Calculated properties

DFT-HSE06 predicts that Al2MgB28 [P1] has a theoretical electronic band gap of 1.38 eV. DFT-r2SCAN predicts that an Al2Ni6Tb3(510) slab [Im-3m] (spin polarisation off) has a surface energy σ of 1.69 J m-2. DFT-r2SCAN predicts that the (100) surface of CaSc2O4 [Fd-3m] has a surface energy σ of 1.02 J m-2. r2SCAN+rVV10 gives silver sulphide (Ag2S) [Cmcm] a ρ of 7.07 g/cm3, a ΔE vs. competing phases of -46 meV atom⁻¹ and an atomization energy per atom of 3.23 eV/atom. In the lab, Ag2S (P21/c) shows a cohesive energy of 3.03 eV per atom (heats of formation). In the lab, Ag2S (α, monoclinic, P21/c) shows a density of 7.23 g/cm³. DFT-r2SCAN gives Sr2ScSbO6 [P21/c] an electron polaron level below the CBM of 2.10 eV, a self-trapping energy of the electron polaron of 0.66 eV and a small electron polaron binding energy on a metal or metalloid site of 0.66 eV. the study of adsorption in HSE06 (starting from r2SCAN's structures) predicts that a Ni5ThSi3(113) slab [Cmcm] has a hybrid-DFT (HSE06) adsorption energy for *H of -0.87 eV, an E_ads of CO (HSE06) of -2.02 eV and a HSE06 adsorption energy difference E_ads(H) − E_ads(CO) of 1.15 eV. r2SCAN+rVV10 gives InY4Te3 [Cmmm] a total magnetic moment per atom of 0.00 μB per atom. DFT-r2SCAN predicts that ErNbO4 [C2/c] has a compression modulus of 160 GPa.